{"formula": "BaSiOSe2", "sg": "P212121", "xc": "SevenNet-0 (machine-learned potential)", "enthalpy of formation [eV atom⁻¹]": -1.86}
{"formula": "hafnium indium carbide MAX phase", "sg": "P63/mmc", "xc": "DFT (PBEsol)", "mean atomic volume [A^3/atom]": 17.3}
{"formula": "MgCd3S3Se", "sg": "Fmm2", "xc": "HSE06 hybrid DFT", "enthalpy of formation [eV atom⁻¹]": -0.81}
{"formula": "Ni2AgS4", "sg": "Fd-3m", "xc": "SevenNet-0 (machine-learned potential)", "longitudinal sound velocity v_l (polycrystalline) [km s⁻¹]": 4.969, "transverse elastic wave velocity in the polycrystal [km s⁻¹]": 1.987, "Debye temperature Θ_D from the average sound velocity [K]": 260.0}